cubic Ni₂NbSn (Fm3̄m), (221) face, no spin; r2SCAN meta-GGA; surface energy: 1.6 J/m²
cubic Rb₆BaI₈ (Fm3̄m), (110) face; r2SCAN meta-GGA; surface energy: 0.2 J/m²
rhombohedral Mn₃TeO₆ (R3), (101̄7) face; r²SCAN+U; surface energy: 0.9 J/m²
Tb6CrSbTe (P-6), (21-30) surface; r2SCAN meta-GGA; surface energy: 0.9 J/m²
orthorhombic Co₂MnSi (Cmcm), (001) face; r2SCAN meta-GGA; surface energy: 2.3 J/m²
orthorhombic Mn₆CoGe (Amm2), (001) face; r2SCAN meta-GGA; surface energy: 1.5 J/m²
monoclinic NaCaNi₂Ti₈N₁₂ (C2/m), (401) face; r2SCAN meta-GGA; surface energy: 1.2 J/m²
CrSi2-type NbGe₂, (224̄3) face; r2SCAN meta-GGA; surface energy: 1.6 J/m²